Computed values

Within LAK + Landauer transport, Cl substituting for Ti at the (101) twin boundary in C54 TiSi2 (2.49 solute atoms per nm², with a the shortest axis and c the longest) (remark: the same calculation in r2SCAN missed its lab check on pure metals' clean boundaries; may not be converged) is found to have a specific resistance added to the clean boundary's of 1.2 fΩ m², a specific resistance of 2.16 fΩ m², a mean electron reflection probability of 58.3 % and a Landauer conductance per area of 0.2698 ×10¹⁵ S/m². gaseous MoCl3Br2 (name: dibromotrichloromolybdenum) was studied in B2GP-PLYP-D3(BJ)//ωB97X-D3(BJ) (remark: not checked against measurements; a ground state's spin is unsure), where its adiabatic ionization energy equals 8.65 eV. the reaction Ni(Me-amd)* → Ni* + Me-amd* on Al/Ni-terminated NiAl(110) precovered with 5.3 Al(CH3) per nm² (0.94 nm² cell, Me-amd: N,N'-dimethylacetamidinate) was studied in r2SCAN+rVV10//rev-vdW-DF2 (remark: this method puts whole depositions too far uphill; an adsorbed state may be short-lived), where its reaction energy (each species adsorbed separately) equals -0.57 eV. S on As's site at the antiphase boundary on (110) in GaAs [F-43m] (after sliding sideways from the ideal structure, charge +1, relative to its site in the bulk) was studied in r2SCAN (VASP) (remark: not checked against measurements; the reference site may not be converged), where its site energy (1.1 Å from the fault's middle, beside 1 As and 3 Ga) equals 0.458 eV, its site energy (3.0 Å from the fault's middle, beside 4 Ga) equals -0.076 eV, its site energy (5.0 Å from the fault's middle, beside 4 Ga) equals 0.008 eV and its site energy (7.0 Å from the fault's middle, beside 4 Ga) equals -0.029 eV. Within DFT (PBEsol), tetragonal ZrO2 (P42/nmc) whose cation sites are 6.25% La and 6.25% Al and whose O sites are 3.12% vacant for charge compensation (fully relaxed Zr28La2Al2O62 supercell, one special quasi-random structure) (remark: the same calculation in r2SCAN+rVV10 missed its lab check; the polar phase is strongly distorted; the tetragonal cell is distorted, and is tetragonal only on average) is found to have an energy relative to the polar Pca21 phase of -48.2 meV per formula unit. Within DFT (r2SCAN), interstitial O near the interface of amorphous Al2O3 on amorphous InGaZnO4 (5.3 Å into the amorphous InGaZnO4 from interface 2, bonded to 1 Ga + 1 O + 1 Zn at charge +2, bonded to 1 Ga + 2 In at charge -2, Fermi level at the VBM of amorphous InGaZnO4, against O2 molecules) (remark: one site in one model; the defect moves or rebonds away from this site; its depth differs with its charge; not checked against measurements) is found to have a formation energy (charge +2) of 0.47 eV. Within scalar-relativistic r2SCAN, an isolated Ar⁰–In⁰ atom pair (lowest-energy spin-unrestricted solution found) is found to have a net number of unpaired spins (1.2 Å apart) of 1, a net number of unpaired spins (1.3 Å apart) of 1, a net number of unpaired spins (1.4 Å apart) of 1, a net number of unpaired spins (1.5 Å apart) of 1, a net number of unpaired spins (1.6 Å apart) of 1 and a net number of unpaired spins (1.8 Å apart) of 1. Within r2SCAN with semicore states, an In atom (bonded to 5 O at 2.09 to 2.18 Å) in amorphous In-Ga-Zn-O (In:Ga:Zn = 1:3:2) (pristine, quenched model 4) (remark: such values missed their lab check, which had only other elements; a learned potential made the glass) is found to have a quadrupole coupling C_Q of ¹¹⁵In of -248 MHz. Within a mean-field microkinetic model on r2SCAN+rVV10//rev-vdW-DF2 (worse than guessing on published processes), thermal ALD, film: Mo3Si, starting surface: Mo3Si(110), Si-terminated, pulse sequence: Mo(CO)6, SiH3CH3 (doses: 10 Pa for 2 s then 100 Pa for 10 s, with 5 s purges) (remark: this model missed its lab check; growth from the precursor alone may be false; the model has no sink for the precursor's carbon, so any that stays limits growth; saturation is unsure, as dense layers rebuild the surface; no growth of Mo3Si, with solid C favoured; that may be false, as this functional puts deposition too far uphill) is found to have a net Mo growth per cycle (300 °C) of 0.00 atoms/nm², a net Si growth per cycle (300 °C) of 0.00 atoms/nm², a net Mo growth per cycle (400 °C) of 0.00 atoms/nm² and a net Si growth per cycle (400 °C) of 0.00 atoms/nm². Within RPBE, Os grown pseudomorphically on Ni(110) (remark: the same calculation in r2SCAN+rVV10 missed its lab check on wetting) is found to have an energy per atom to add monolayer 1 from the unstrained bulk metal (negative if it wets) of 1.11 eV, an energy per atom to add monolayer 2 from the unstrained bulk metal of 0.44 eV, a change in surface energy from the first monolayer, against the bulk metal of 1.99 J/m² and a binding energy per atom of the first monolayer against free atoms (positive if bound) of 6.48 eV. Lu5Ir2 [C2/c] (r2SCAN structure, axes b < c < a) was studied in PBEsol + Boltzmann transport with a constant relaxation time (remark: the same calculation in r2SCAN missed its lab check on Hall coefficients for a constant mean free path), where its ordinary weak-field Hall coefficient at 295 K (negative if electron-like) (averaged over directions) equals -5.76 ×10⁻¹⁰ m³/C. the gas-phase reaction GeCl4(NHMe2) → GeCl4 + HNMe2 was studied in ωB97M-V//PBE0-D3(BJ) in PySCF (remark: not checked against measurements), where its bond dissociation enthalpy at 298 K equals 36.7 kJ/mol. H2 adsorbed on a full inhibitor layer of aniline (bound by aniline → C6H6N* + ½ H2; 2.6 per nm²) on bare Mo(110) surface (cell footprint 1.54 nm²) was studied in rev-vdW-DF2//r2SCAN+rVV10 (remark: r2SCAN+rVV10 missed its lab check on layers' densities and losses), where its molecular adsorption energy (negative if bound) equals -0.06 eV. Within optB88-vdW//rev-vdW-DF2, the reaction Ru(CH2CHCH2)* + O* → Ru* + CH2CHCH2O* on Ru(0001) (remark: this method puts whole depositions too far uphill) is found to have a reaction energy (each species adsorbed separately) of 1.00 eV. Within binary-encounter-Bethe (BEB) theory on Hartree-Fock orbitals with an ωB97M-V threshold, gaseous MoSF3 (name: trifluorosulfidomolybdenum) (remark: not checked against measurements; Hartree-Fock's electronic state may differ from DFT's) is found to have a peak total electron-impact ionization cross section of 9.25 Å² and an electron energy at the peak of the ionization cross section of 98 eV. Within B2GP-PLYP-D3(BJ)//ωB97X-D3(BJ), the gas-phase dissociation SiCpCl2 → SiCl2 + Cp (remark: not checked against measurements) is found to have a bond dissociation energy at 0 K of 1.38 eV. An O atom (bonded to 2 In and 2 Zn; 2.66 Å from the defect) at an O vacancy holding one H (charge +1; as H on metal; the missing O was bonded to 2 In, 1 Ga and 1 Zn; nearest metals Ga at 2.0 Å, Zn at 2.2 Å, In at 2.4 Å, In at 2.6 Å and In at 2.8 Å) in amorphous In-Ga-Zn oxide (In:Ga:Zn = 4:1:1) was studied in LAK on r2SCAN geometries (remark: such values missed their lab check; a learned potential made the glass), where its quadrupole coupling C_Q of ¹⁷O equals 2.76 MHz. Within PBE0-D3(BJ)//ωB97X-D3(BJ), the reactant-side complex (gas-phase ligand exchange, WOF4 + Zn(C2H5)2 → WO(C2H5)F3 + Zn(C2H5)F) (singlet state) (remark: not checked against measurements) is found to have an enthalpy at 298 K relative to the separated reactants of -23.6 kJ/mol. Within r2SCAN + Boltzmann transport with a constant mean free path, tetragonal NbTe4 [P4/mcc] (r²SCAN geometry) (remark: this method missed its lab check; without dispersion, so weakly bound layers or chains may lie too far apart; so anisotropic that a polycrystal's value can lie far from the mean) is found to have an apparent carrier density from the size of the mean Hall coefficient at 295 K of 0.399 ×10²² cm⁻³ and a Hall mobility at 295 K per nm of mean free path of 3.67 cm²/(V s). the gas-phase reaction AlF3(thf) → AlF3 + THF (thf: tetrahydrofuran) was studied in r2SCAN-D4//PBE0-D3(BJ) (remark: this method missed its lab check), where its bond dissociation enthalpy at 298 K equals 163.4 kJ/mol. an isolated Ca⁰–Ni⁰ atom pair (lowest-energy spin-unrestricted solution found) was studied in scalar-relativistic r2SCAN, where its net number of unpaired spins (0.2 Å apart) equals 2, its net number of unpaired spins (0.25 Å apart) equals 0.00, its net number of unpaired spins (0.3 Å apart) equals 0.00, its net number of unpaired spins (0.35 Å apart) equals 0.00, its net number of unpaired spins (0.4 Å apart) equals 2 and its net number of unpaired spins (0.45 Å apart) equals 2. Within LDA on PBEsol geometries, site-exchange disorder in cubic AlPt [P2_13] (S_LRO = 0.75, versus 1 for the ordered crystal and 0 for random site occupancy) is found to have a density of states at the Fermi level of 0.29 states/(eV atom) and an energy above the perfect crystal of 0.204 eV/atom. gaseous MoClI⁻ (sextet, anion of: chloroiodomolybdenum) was studied in ωB97X-D3(BJ), where its harmonic wavenumber (mode 1 of 4 in ascending order) equals 55 cm-1, its harmonic wavenumber (mode 2 of 4 in ascending order) equals 55 cm-1, its harmonic wavenumber (mode 3 of 4 in ascending order) equals 174 cm-1 and its harmonic wavenumber (mode 4 of 4 in ascending order) equals 307 cm-1. Within ωB97M-V//PBE0-D3(BJ), the gas-phase reaction SiClI3 → SiClI2 + I is found to have a reaction enthalpy at 298 K of 272.5 kJ/mol. An O atom (bonded to 4 In; 3.33 Å from the defect) at interstitial H (charge -1; as H on metal; nearest metals In at 1.7 Å, In at 2.0 Å, In at 3.0 Å, In at 3.1 Å and In at 3.1 Å) in amorphous In2O3 was studied in LAK on r2SCAN geometries (remark: such values missed their lab check; a learned potential made the glass; usually not the lowest form at this charge; includes a lasting rearrangement of the glass), where its quadrupole coupling C_Q of ¹⁷O equals -3.32 MHz. Within CCSD(T)//ωB97X-D3(BJ), gaseous MoOF3 (name: trifluorooxomolybdenum) (remark: not checked against measurements) is found to have an adiabatic ionization energy of 9.08 eV, a vertical electron affinity of 1.37 eV, an adiabatic electron affinity of 2.33 eV and an anion vertical detachment energy of 3.04 eV. Within optB88-vdW//rev-vdW-DF2, HCl adsorbed on Si-terminated tetragonal MoSi2(112) (remark: the same calculation in rev-vdW-DF2 missed its lab check on binding energies) is found to have a harmonic free energy of adsorption at 10 Pa (200 °C) of 0.66 eV, a harmonic free energy of adsorption at 10 Pa (300 °C) of 0.85 eV and a harmonic free energy of adsorption at 10 Pa (400 °C) of 1.04 eV. Within DFT (r2SCAN), tin replacing germanium at the Shockley partial of 30° character in cubic Ge [Fd-3m] (Burgers vector 1/6⟨112⟩, line along ⟨110⟩, glide plane (111), core structure: glide set, with its core atoms paired along the line, one defect per 16.1 Å of line) is found to have a distance from Sn to its nearest atom (in the bulk, charge 0) of 2.59 Å, a Löwdin charge of Sn (in the bulk, charge 0) of 0.26 e and a relaxation volume (in the bulk, charge 0) of 11.0 Å³. Within B2GP-PLYP-D3(BJ)//ωB97X-D3(BJ), gaseous GeH3(NH2) (name: aminogermane) (remark: not checked against measurements) is found to have a vertical ionization energy of 9.78 eV and an adiabatic ionization energy of 9.02 eV. the gas-phase dissociative ionization e⁻ + SiHBrI → SiHBr + I⁺ + 2 e⁻ was studied in PBE0-D3(BJ)//ωB97X-D3(BJ) (remark: not checked against measurements), where its thermochemical threshold energy at 0 K equals 12.50 eV. Within DFT (PBEsol), a 6-atom Mo cluster on monolayer WS2 (unreacted with the surface) (remark: the same calculation in r2SCAN+rVV10 missed its lab check) is found to have an energy of the heaped or upright form less the flat-lying form of -2.90 eV. The reaction Mo(C6H6)2 → C12H11Mo* + H* (by C-H scission) at a full inhibitor layer of butanethiol (bound by BuSH → C4H9* + S* + ½ H2; 2.7 per nm²) on bare W(110) surface (10 Pa gas pressure, 1.48 nm² cell) was studied in transition-state theory on rev-vdW-DF2//r2SCAN+rVV10 (remark: not checked against measurements; a structure isn't fully relaxed; from a constrained structure, not a true saddle; the inhibitors move aside, over an unknown barrier; the top may be a constrained point on the way into the layer; the true top may be higher; with estimated vibrations), where its log10 of the reaction probability per collision (250 °C) equals -15.5.